DFT results

With HSE06 on r2SCAN geometries, we obtain for a Zn atom (bonded to 4 O; 3.68 Å from the defect) at an O vacancy (charge +2; the missing O was bonded to 3 In and 1 Zn; nearest metals In at 2.2 Å, In at 2.3 Å, In at 2.6 Å, Zn at 2.7 Å and Ga at 3.1 Å) in InGaZnO$_4$ quenched into the amorphous state at 3 K ps⁻¹ (remark: such values missed their lab check; a learned potential made the glass) a C_Q (e²qQ/h) of ⁶⁷Zn of 17.7 MHz.
Calculations on a Zn atom (bonded to 4 O; to 5 O without the defect; 2.76 Å from the defect) at interstitial H (charge +1; as a hydroxyl; nearest metals In at 2.6 Å, In at 2.6 Å, Zn at 2.7 Å, Zn at 2.8 Å and Zn at 3.0 Å) in amorphous oxide of In and Zn in the atomic ratio 2:1 with HSE06 on r2SCAN geometries (remark: such values missed their lab check; a learned potential made the glass; includes a lasting rearrangement of the glass) yield a C_Q (e²qQ/h) of ⁶⁷Zn of -9.6 MHz.
With r2SCAN, we obtain for a Zn atom (bonded to 4 O at 1.90 to 2.10 Å) in a-InGaZnO (In:Ga:Zn = 1:3:6) (pristine, quenched model 2) (remark: such values missed their lab check; a learned potential made the glass) a C_Q (e²qQ/h) of ⁶⁷Zn of 25.3 MHz and an electric field gradient asymmetry parameter of 0.28.
With r2SCAN, we obtain for a Zn atom (bonded to 4 O and 1 H; to 4 O without the defect; 1.86 Å from the defect) at interstitial H (charge -1; as H on metal; nearest metals Zn at 1.6 Å, Zn at 1.9 Å, Zn at 2.1 Å, Zn at 2.3 Å and Zn at 3.0 Å) in amorphous In-Ga-Zn oxide (In:Ga:Zn = 2:1:3) (remark: such values missed their lab check; a learned potential made the glass; usually not the lowest form at this charge) a C_Q (e²qQ/h) of ⁶⁷Zn of 15.8 MHz and an electric field gradient asymmetry parameter of 0.47.
With r2SCAN, we obtain for a Zn atom (bonded to 5 O; 3.42 Å from the defect) at an O vacancy holding two H (charge 0; as two H on metals; the missing O was bonded to 1 In and 3 Zn; nearest metals Zn at 1.9 Å, Zn at 2.1 Å, Zn at 2.2 Å, In at 2.3 Å and Zn at 3.0 Å) in amorphous oxide of In and Zn in the atomic ratio 1:3 (remark: such values missed their lab check; a learned potential made the glass) a C_Q (e²qQ/h) of ⁶⁷Zn of 20.3 MHz and an electric field gradient asymmetry parameter of 0.70.
Calculations on a Zn atom (bonded to 4 O at 1.91 to 2.42 Å) in a-InGaZnO (In:Ga:Zn = 1:3:2) (pristine, quenched model 5) with LAK on r2SCAN geometries (remark: such values missed their lab check; a learned potential made the glass) yield a C_Q (e²qQ/h) of ⁶⁷Zn of 38.8 MHz.
With r2SCAN, we obtain for a Zn atom (bonded to 4 O; to 5 O without the defect; 2.48 Å from the defect) at an O vacancy (charge +2; the missing O was bonded to 1 In and 3 Zn; nearest metals In at 1.6 Å, Zn at 2.5 Å, Zn at 2.5 Å, Zn at 2.7 Å and Ga at 3.0 Å) in a-InGaZnO (In:Ga:Zn = 1:1:4) (remark: such values missed their lab check; a learned potential made the glass) a C_Q (e²qQ/h) of ⁶⁷Zn of 39.9 MHz and an electric field gradient asymmetry parameter of 0.32.
Calculations on a Zn atom (neighbours O at 1.94, 1.95, 1.97 and 2.23 Å; nearest metal Zn at 3.03 Å; 2.9 Å from the defect) at interstitial H (charge +1; as a hydroxyl; nearest metals Zn at 2.6 Å, Zn at 2.6 Å, In at 2.6 Å, Zn at 2.8 Å and Zn at 2.8 Å) in a-InGaZnO (In:Ga:Zn = 5:1:6) with HSE06 on r2SCAN geometries (remark: such values missed their lab check; a learned potential made the glass; includes a lasting rearrangement of the glass) yield a C_Q (e²qQ/h) of ⁶⁷Zn of 25.9 MHz and an electric field gradient asymmetry parameter of 0.17.